{"compound": "ScF3", "space_group": "Pm-3m", "method": "r²SCAN+rVV10", "computed minimum direct band gap [eV]": 7.54}